Calculated properties

α-cristobalite SiO2(101) slab bearing 4.9 single silanols (≡Si-OH) per square nanometer of surface, band of the rock of CH3 bonded to N (mixed with the antisymmetric deformation of CH3 bonded to N; the highest in wavenumber of 3 such; 2 modes per cell) at the reacting site after the step O-SiMe3* + ZrCp(NMe2)3 → O-Zr(C5H5)(NMe2)2* + SiMe3(NMe2) (earlier: SiMe3(NMe2) binds at O-H and loses NMe2 as HNMe2), slab model with a cell area of 1.6 nm² / rev-vdW-DF2 (remark: not checked against measurements; the product may have lower forms) / per-cell infrared absorption intensity for light polarized normal to the surface: 2.9 km/mol